First-principles data

Within r²SCAN+U, InO6TaV (space group C2/c) is found to have a magnetization M of 0.11 μB/atom.